monoclinic Zr3Ta4C7 (space group #8), hafnium dopant on a zirconium site (HfZr) (site 2 of 3), 1/9 substitution / PBEsol / density of electronic states g(E) within roughly 0.4 eV on either side of the Fermi level 0.272 states/eV per atom
BaCo2B2 (space group I4/mmm), neutral B vacancy, 25-atom cell / HSE06 / density of electronic states g(E) within roughly 0.4 eV on either side of the Fermi level 0.361 states/eV per atom
monoclinic Y4GaAsS2 (space group #10), phosphorus dopant on a sulfur site (PS) (site 2 of 2), 1/8 substitution / r2SCAN+D3(BJ)-ATM / density of electronic states g(E) within roughly 0.4 eV on either side of the Fermi level 0.314 states/eV per atom
hexagonal TiCu2 (space group #194) / r2SCAN / density of electronic states g(E) within roughly 0.4 eV on either side of the Fermi level 0.746 states/eV per atom / spin polarization ratio near the Fermi energy 18.35 % / maximum local spin moment 1.279 Bohr magnetons
B2 RuAl (space group Pm-3m), Re substituting for Ru, 1 in 16 / OFR2 / density of electronic states g(E) within roughly 0.4 eV on either side of the Fermi level 0.729 states/eV per atom
tetragonal Zr4RhCo (space group #97) / r2SCAN / density of electronic states g(E) within roughly 0.4 eV on either side of the Fermi level 1.123 states/eV per atom
Hf6FeNi (space group C2/m) / PBEsol / density of electronic states g(E) within roughly 0.4 eV on either side of the Fermi level 1.032 states/eV per atom
B20 NiSi (space group P213), Hf substituting for Ni, 1 in 16 / LDA / density of electronic states g(E) within roughly 0.4 eV on either side of the Fermi level 0.343 states/eV per atom